| formula | system | functional | electron affinity χ [eV] |
|---|---|---|---|
| GaSe | sheet | PBE | 3.61 |